formula	space group	system	method	remark	result
4H-carborundum	-	vanadium replacing C, 4H polytype, quasi-cubic (k) C site, charge +3, V relaxed off the site, like an interstitial beside a vacancy, no free-carrier scattering, 1e20 defects/cm³	PBEsol (partly with r2SCAN force constants) + T-matrix and Boltzmann transport	the same calculation in r2SCAN missed its lab check on dopants that give free carriers; from a small supercell, whose images affect the defect strongly	average defect scattering rate of 2 THz phonons from mass contrast alone 0.17 ns⁻¹; average defect scattering rate of 3 THz phonons from mass contrast alone 1.0 ns⁻¹; average defect scattering rate of 4 THz phonons from mass contrast alone 4.3 ns⁻¹; average defect scattering rate of 6 THz phonons from mass contrast alone 55 ns⁻¹; average defect scattering rate of 8 THz phonons from mass contrast alone 89 ns⁻¹; average defect scattering rate of 12 THz phonons from mass contrast alone 42 ns⁻¹
β-gallium sesquioxide	-	Au replacing Ga (Au_Ga), octahedral Ga site, charge +2, no free-carrier scattering, 1e20 defects/cm³	PBEsol (partly with r2SCAN force constants) + T-matrix and Boltzmann transport	the same calculation in r2SCAN missed its lab check on dopants that give free carriers; the longest shear waves are probably too slow	average defect scattering rate of 1 THz phonons from mass contrast alone 0.38 ns⁻¹
elemental silicon-I	-	substitutional Ru impurity (Ru_Si), neutral, 1e20 defects/cm³	HSE06 (partly with r2SCAN force constants) + T-matrix and Boltzmann transport	the same calculation in r2SCAN missed its lab check; from a small supercell, whose images affect the defect strongly	average defect scattering rate of 1 THz phonons from mass contrast alone 0.20 ns⁻¹; average defect scattering rate of 1.5 THz phonons from mass contrast alone 1.3 ns⁻¹; average defect scattering rate of 2 THz phonons from mass contrast alone 6.4 ns⁻¹; average defect scattering rate of 3 THz phonons from mass contrast alone 190 ns⁻¹; average defect scattering rate of 4 THz phonons from mass contrast alone 93 ns⁻¹; average defect scattering rate of 6 THz phonons from mass contrast alone 54 ns⁻¹
alpha-Al2O3	R-3c	C on O's site, charge -1, 1 unpaired electron, no free-carrier scattering, 1e20 defects/cm³	PBEsol (partly with r2SCAN force constants) + T-matrix and Boltzmann transport	the same calculation in r2SCAN missed its lab check on dopants that give free carriers; leaves out scattering by the defect's spin or reorientation	average defect scattering rate of 2 THz phonons from mass contrast alone 0.0017 ns⁻¹; average defect scattering rate of 3 THz phonons from mass contrast alone 0.0083 ns⁻¹; average defect scattering rate of 4 THz phonons from mass contrast alone 0.026 ns⁻¹; average defect scattering rate of 6 THz phonons from mass contrast alone 0.14 ns⁻¹; average defect scattering rate of 8 THz phonons from mass contrast alone 0.30 ns⁻¹; average defect scattering rate of 12 THz phonons from mass contrast alone 6.7 ns⁻¹
wurtzite AlN	P63mc	B on N's site, charge +4, B relaxed off the site, like an interstitial beside a vacancy, no free-carrier scattering, 1e20 defects/cm³	PBEsol (partly with r2SCAN force constants) + T-matrix and Boltzmann transport	the same calculation in r2SCAN missed its lab check on dopants that give free carriers	average defect scattering rate of 2 THz phonons from mass contrast alone 0.0018 ns⁻¹; average defect scattering rate of 3 THz phonons from mass contrast alone 0.0089 ns⁻¹; average defect scattering rate of 4 THz phonons from mass contrast alone 0.028 ns⁻¹; average defect scattering rate of 6 THz phonons from mass contrast alone 0.16 ns⁻¹; average defect scattering rate of 8 THz phonons from mass contrast alone 0.62 ns⁻¹; average defect scattering rate of 12 THz phonons from mass contrast alone 0.40 ns⁻¹
ZnInGaO4	R3m	Er on Ga's site, ordered model, neutral, 1e20 defects/cm³	PBEsol (partly with r2SCAN force constants) + T-matrix and Boltzmann transport	the same calculation in r2SCAN missed its lab check; the real, disordered material conducts heat much less well	average defect scattering rate of 0.5 THz phonons from mass contrast alone 0.012 ns⁻¹; average defect scattering rate of 1 THz phonons from mass contrast alone 0.22 ns⁻¹; average defect scattering rate of 1.5 THz phonons from mass contrast alone 1.4 ns⁻¹; average defect scattering rate of 2 THz phonons from mass contrast alone 5.5 ns⁻¹; average defect scattering rate of 3 THz phonons from mass contrast alone 16 ns⁻¹; average defect scattering rate of 4 THz phonons from mass contrast alone 42 ns⁻¹
wurtzite zinc monoxide	-	Si replacing Zn (Si_Zn), charge +2, no free-carrier scattering, 1e20 defects/cm³	PBEsol (partly with r2SCAN force constants) + T-matrix and Boltzmann transport	the same calculation in r2SCAN missed its lab check on dopants that give free carriers	average defect scattering rate of 1.5 THz phonons from mass contrast alone 0.28 ns⁻¹; average defect scattering rate of 2 THz phonons from mass contrast alone 0.90 ns⁻¹; average defect scattering rate of 3 THz phonons from mass contrast alone 8.9 ns⁻¹; average defect scattering rate of 4 THz phonons from mass contrast alone 24 ns⁻¹